{"compound": "B4N3P", "space_group": "No. 38", "system": "neutral P_B center (next to 2 N), supercell size: 64 atoms, reference: pure elements", "method": "rMS-RPBEl", "remark": "doubtful: it includes the strain energy of another functional's geometry", "formation energy [eV]": 6.2}